Simulation summary

## Cs3Ag2MnCl8 [P-3m1]
r2SCAN+U+rVV10 results
magnetic moment at the Ag site: -0.11 μ_B
magnetic moment at the Mn site: 4.18 μ_B

## Sr2AuIn2 [C2/m]
r²SCAN results
ω_p: 2.71 eV
√⟨v_F²⟩: 3.76 ×10⁵ m/s
product of electrical resistivity ρ and carrier mean free path λ: 28.4 ×10⁻¹⁶ Ω m²
lowest plasma frequency ω_p: 1.72 eV
maximum plasma frequency: 3.68 eV
resistivity–mean free path product along the best axis: 17.1 ×10⁻¹⁶ Ω m²

## Tl2Pt5S6 [P21/c]
r2SCAN shifted to the HSE06 gap results
zero-frequency electronic refractive index: 3.37
electronic dielectric constant: 11.4
n at 589 nm: 4.34
birefringence in the long-wavelength limit: 0.268
double refraction for 589 nm light: 0.609
direct absorption edge (α = 1 μm⁻¹): 1.92 eV

## rhombohedral Y2Fe17 [R-3m]
r²SCAN results
total magnetic moment per atom: 2.3 μB/atom
lab value: saturation moment per atom 1.79 μB (Th2Zn17 type)

## FeSi-type OsSi
r²SCAN results
zz component of the Si electric-field-gradient tensor in its principal axis system: -3.86 ×10²¹ V/m²
EFG asymmetry parameter η at the Si site: 0.00

## K3Na3ScBr8 [R-3m]
r2SCAN+rVV10 results
ΔE_f: -1.8 eV/atom

## Hf2Ag [I4/mmm]
r²SCAN results
ω_p: 3.68 eV
√⟨v_F²⟩: 5.35 ×10⁵ m/s
product of electrical resistivity ρ and carrier mean free path λ: 20.9 ×10⁻¹⁶ Ω m²
lowest plasma frequency ω_p: 3.46 eV
maximum plasma frequency: 3.78 eV
resistivity–mean free path product along the best axis: 19.3 ×10⁻¹⁶ Ω m²

## Pd2ZnAl3 [P4/mmm]
r²SCAN results
DOS at E_F: 0.18 per eV per atom